Ti₂RhPtGa₂ in P6̄m2, hexagonal, under biaxial strain of +1.6% in the (0001) plane; BLYP; volume 16.2 Å³ per atom
KClF₂ in R3̄m, rhombohedral; SevenNet-l3i5 (machine-learned potential); single-crystal elastic constant C44 2.11 GPa; isotropic Poisson ratio (VRH) 0.374
Sc₂Pt₄Cu₂B in I4/mmm, tetragonal; HSE; softest optical mode frequency at q = 0 (negative if unstable) 65.63 cm⁻¹
LiCd₂GaTe₄ in I4̄2m, tetragonal; r²SCAN; softest optical mode frequency at q = 0 (negative if unstable) 43.47 cm⁻¹; mean clamped-ion dielectric constant 7.006; long-wavelength refractive index n∞ averaged over polarisation directions 2.647
InAl2As3 in Pmn21; GGA-PBEsol; ΔEf -0.34 eV atom⁻¹
6H-silicon carbide in P6₃mc, hexagonal, under biaxial strain of -0.5% in the (101̄0) plane; HSE; calculated lowest direct band-gap energy E_dir 4.139 eV [lab value: unstrained SiC (3C, F-43m): smallest direct gap 6.0 eV (298 K)]
NiGe in Pmmn, on the lattice of NiSi; GGA-PBEsol; density of states within about 0.2 eV of the Fermi energy 0.272 states/eV per atom; mean magnitude of the group velocity on the Fermi surface 6.473 10⁵ m/s
Ga₄BP₅ in R3m, rhombohedral; AM05; hole effective mass (harmonic mean over directions) 0.224 m_0